DFT results

## Mg2ZnO3 (Immm), (010) surface, 8.5 Å film
rigid-ion Morse (force field) results
specific surface energy: 1.07 J/m²

## (100) NaZnSb surface (P4/nmm), slab thickness = 11.0 Å
DFT-r2SCAN results
computed VBM–CBM gap: 0.21 eV

## Pt2Ga3, (0001) film, about 10 Å thick, with Al for the outermost Ga
DFT-r2SCAN results
WF: 4.17 eV

## Sb₃GaSe₄Te₂ (Cm)
r2SCAN+D3(BJ) results
mean atomic volume: 28.0 Å³/atom

## BaCaHfSnO₆ (I4̄)
MACE-MPA-0+D3(BJ) (machine-learned potential) results
remark: doubtful: the cell and its end members may not have kept one structure
ΔH_mix relative to BaCaHf₂O₆ (I4̄2m) and BaCaSn₂O₆ (I4̄2m): -13.05 meV per atom

## α-Ti (P63/mmc), (11-20) surface, 8.7 Å film
DFT-PBEsol results
remark: doubtful
density of electronic states g(E) within roughly 0.2 eV on either side of the Fermi level: 1.060 states/eV per atom

## (010) In₂GaAs₂Sb surface (Imm2), slab thickness = 6.4 Å
r2SCAN+D3(BJ) results
remark: doubtful: it includes the strain energy of another functional's geometry
specific surface energy: 0.74 J/m²

## (100) GeSi₅ surface (Imm2), 7.8 Å thick hydrogen-passivated film
PBE0@PBE results
ionisation energy: 5.41 eV

## Ga4Al2AsN3P2 (C2)
DFT-PBE results
mean atomic volume: 15.8 Å³/atom

## (112̄0) MgZnO₂ surface (P3m1), slab thickness = 6.5 Å
DFT-PBE results
remark: doubtful: it includes the strain energy of another functional's geometry
specific surface energy: 1.33 J/m²

## Pd₂Si (I4/mmm), neutral palladium-site vacancy (V_Pd), (001)-oriented, in-plane biaxial strain of +1.5%, supercell size 24 atoms
DFT-PBEsol results
mean outward relaxation of the nearest neighbours around the defect: -0.026 Å
maximum atomic displacement in the host lattice: 0.053 Å

## natisite-type Li₂TiSiO₅, neutral lithium-on-titanium antisite (Li_Ti), cell size N_atoms = 36
rSCAN results
computed width of the largest electronic gap close to EF: 3.328 eV
computed HOMO-LUMO energy gap ΔEHL: 0.126 eV

## (100) NiCuAl₂ surface (Imm2), slab thickness = 8.2 Å
DFT (LDA) results
WF: 4.43 eV

## Li₂CaGeSO₃ (Cm)
DFT-PBEsol results
cell parameter a: 6.908 Å
b-axis lattice constant: 7.114 Å
lattice parameter c: 5.212 Å

## ZrAs₂ (Pnma), neutral arsenic-site vacancy (V_As) (7-fold site), cell size N_atoms = 24
DFT (LDA) results
density of electronic states g(E) within roughly 0.4 eV on either side of the Fermi level: 0.316 states/eV per atom

## Be3ZnO4 (Amm2), Cl substituting for O (next to 4 Be), 1 in 16
DFT-PBE results
cell parameter a: 2.844 Å
b-axis lattice constant: 6.848 Å
lattice parameter c: 7.555 Å
doped-site bond distance d_avg, averaged over the 4 nearest neighbours: 2.192 Å
change in average atomic volume: 6.390 %

## In₂GaAl₂Sb₅ (Imm2)
PET-MAD-S 1.6+D3(BJ) (machine-learned potential) results
K0: 48 GPa

## m-ZrO₂
revPBE results
remark: doubtful: it includes the strain energy of another functional's geometry
formation enthalpy: -3.45 eV atom⁻¹
observed: formation enthalpy -1097.5 kJ/mol (baddeleyite, 298.15 K)

## BaCuP (P6₃/mmc)
DFT-PBE results
density of electronic states g(E) within roughly 0.4 eV on either side of the Fermi level: 0.201 states/eV per atom

## SnO (Pmn2₁), two-dimensional crystal, 1 monolayer
rev-vdW-DF2 results
average nearest-neighbour interatomic distance: 2.144 Å
height difference Δz between the highest and lowest atoms: 2.686 Å
cell parameter a: 3.385 Å
b-axis lattice constant: 3.846 Å

## YLuAsBi (R3m)
PET-OMAD-S (machine-learned potential) results
K0: 61 GPa

## MoC, (10-10) film, about 8 Å thick
DFT-PBE results
density of electronic states g(E) within roughly 0.2 eV on either side of the Fermi level: 0.391 states/eV per atom

## Nb₂W₂MoS₁₀, arsenic on the sulfur site (As_S) (site 4 of 5) in a sheet, 1-in-20 replacement
MACE-MPA-0 (machine-learned potential) results
substitution energy: 1.58 eV

## Ba₃TaTi₂O₉ (P3̄m1), fluorine on the oxygen site (F_O) (next to 2 Ti), 1-in-18 replacement
DFT-r2SCAN results
remark: doubtful: it includes the strain energy of another functional's geometry
substitution energy: -0.01 eV

## SiO₂ (Pna2₁)
DFT-HSE06 results
computed VBM–CBM gap: 7.53 eV
observed: SiO2 (quartz, P3121): band gap 9.0 eV (approximate)

## alpha′-Ag₃In, neutral indium-site vacancy (V_In), 32-atom simulation cell, Ag-rich chemical potentials
DFT-PBE results
remark: doubtful
ΔEf: 0.53 eV

## (112̄0) wurtzite MgO surface (P6₃mc), slab thickness = 5.0 Å
DFT-PBE results
specific surface energy: 1.35 J/m²
observed: MgO (Fm-3m): mean surface energy 1 J/m² (298 K, in vacuum or inert gas)

## Ni2Cu3 (C2/m)
MEAM (force field) results
K0: 161 GPa

## MnFeGe2 (P21), (001) surface, 9.4 Å film
DFT-PBE results
average nearest-neighbour interatomic distance: 2.414 Å
film thickness (nucleus to nucleus): 8.935 Å
minimum atomic pair distance r_min: 2.362 Å

## (110) Cs₂SnBr₂I₄ surface (Imm2), slab thickness = 6.6 Å
HSE06@PBE results
electron affinity (EA): 4.72 eV

## (010) Ta₂O₅ surface (Pmmn), slab thickness = 13.1 Å
revPBE results
electron affinity (EA): 4.32 eV
observed: Ta2O5 (phase not stated): electron affinity 3.2 eV

## NbWS₄ (P6̄m2), antimony on the sulfur site (Sb_S) (next to 3 Nb), 25% Sb-doped
TPSS results
density of electronic states g(E) within roughly 0.4 eV on either side of the Fermi level: 0.225 states/eV per atom